DFT results

Calculations on MgAl2CS2 [P-3m1, trigonal] with DD-RSH-CAM yield a theoretical band gap of 1.39 eV.
With PBEsol, we obtain for LaCo2Ge2 [I4/mmm, tetragonal] an energy of formation of -0.63 eV/atom.
With HSE06, we obtain for LiGaSi2O6 [P21/c] a theoretical least direct gap of 6.57 eV.
Calculations on RaZrO3 [Pm-3m, cubic] with r2SCAN yield a density of 7.92 g/cm³, an energy above competing phases of -53 meV/atom and a cohesive energy of 6.64 eV/atom.
With HSE06, we obtain for MoO2(TeO3) [P21/m, monoclinic] a theoretical least direct gap of 3.68 eV and a theoretical band gap with spin-orbit coupling of 2.88 eV.
With r2SCAN, we obtain for SrNb3O6 [P6322] an energy of formation of -2.87 eV/atom.
With r2SCAN+rVV10, we obtain for NaLiTlMgSbSe4 [R3m] a bulk modulus of 39 GPa.
Calculations on Cd7(BF4)2S6 [P-4, tetragonal] with HSE06 yield a theoretical least direct gap of 2.44 eV.
With r2SCAN, we obtain for Na2GaIO6 [R3, rhombohedral] a density of 4.65 g/cm³ and a cohesive energy of 3.70 eV/atom.
Calculations on Ba8GdZrTi5TaO24 [Cm] with r2SCAN yield an energy of formation of -3.42 eV/atom.
With r2SCAN, we obtain for BaLu2O4 [Cmcm, orthorhombic] a volume of 15.1 Å³/atom.
With r2SCAN, we obtain for Er3NiPd [R3, rhombohedral] a volume of 22.3 Å³/atom.
With r2SCAN, we obtain for the (110) facet of ScCuSn [F-43m, cubic] a surface energy of 1.59 J/m2.
Calculations on SnTe (stannous telluride) [Cmcm, orthorhombic] with r2SCAN+rVV10 yield a density of 6.46 g/cm³, a cohesive energy of 3.24 eV/atom and a states at Fermi level of 0.009 per eV per atom. In experiments on SnTe (Fm-3m), the density is 6.5 g/cm³ and the cohesive energy is 568 kJ/mol (heats of formation).
Calculations on the (001) facet of Rb4Nb12O19 [I4/mmm, tetragonal] with r2SCAN yield a work function of 1.35 eV.
With r2SCAN, we obtain for Y2Fe3Co [R-3m, rhombohedral] a theoretical band gap of 0.00 eV.
With r2SCAN, we obtain for ordered Ga0.75Al0.25As [I-42m, tetragonal] a shear modulus of 47 GPa and a Young's modulus of 116 GPa.
With r2SCAN, we obtain for KC8 (potassium graphitide) [Fddd, orthorhombic] a shear modulus of 79 GPa and a Young's modulus of 191 GPa.
With r2SCAN, we obtain for the (210) surface of MnSiN2 [Pna21] a surface energy of 2.03 J/m2.
With r2SCAN+rVV10, we obtain for La2MgSnO6 [P21/c] an energy of formation of -3.16 eV/atom.
Calculations on the (100) facet of PtBe [P4/mmm, tetragonal] with r2SCAN yield a work function of 4.68 eV.
Calculations on the (100) facet of cubic disodium molybdate with r2SCAN yield an ionization energy of 6.71 eV.
Calculations on Ni6ZnGa5 [P6/mmm] with r2SCAN yield a net moment of 0.00 μB/atom.
With r2SCAN+rVV10, we obtain for MoB2S4 [R3, rhombohedral] a volume of 16.1 Å³/atom.